Formula  Space group  System  Functional  Remark  Lowest resonant phonon-scattering frequency, sharp or broad, from the scattering phase shifts [THz]
3C-SiC  F-43m  Ge on C's site, neutral  PBEsol (partly with r²SCAN force constants) + T-matrix  not checked against measurements  4.9